{"formula": "CePd2Si2", "sg": "I4/mmm", "case": "(100) slab, 6.2 Å thick", "xc": "PBEsol+SOC", "surface energy [J m⁻²]": 1.72}
{"formula": "LaRhSi", "sg": "P213", "case": "(001) slab, 12.7 Å thick", "xc": "HSE06", "remark": "doubtful: it includes the strain energy of another functional's geometry", "surface energy [J m⁻²]": 1.44}
{"formula": "SrZrO3", "sg": "C2/c", "case": "(010) slab, 10.0 Å thick", "xc": "r2SCAN+D3(BJ)", "surface energy [J m⁻²]": 1.41}
{"formula": "Sc5C", "sg": "R-3m", "case": "(11-20) surface, 9.8 Å film", "xc": "r2SCAN+D3(BJ)", "remark": "doubtful: it includes the strain energy of another functional's geometry", "surface energy [J m⁻²]": 1.71}
{"formula": "LaAgCu", "sg": "C2/m", "case": "(100) slab, 8.1 Å thick", "xc": "WC", "remark": "doubtful: it includes the strain energy of another functional's geometry", "surface energy [J m⁻²]": 1.47}
{"formula": "V3Rh2Pt", "sg": "P4/mmm", "case": "(110) slab, 3.8 Å thick", "xc": "r2SCAN+rVV10+SOC", "surface energy [J m⁻²]": 3.01}
{"formula": "Sc2CoAl3", "sg": "P63/mmc", "case": "(10-10) slab, 9.1 Å thick", "xc": "r²SCAN", "surface energy [J m⁻²]": 1.51}
{"formula": "rock-salt CrN", "sg": "Fm-3m", "case": "(001) surface, 18.2 Å film", "xc": "TM", "remark": "not the ground state", "surface energy [J m⁻²]": 1.63}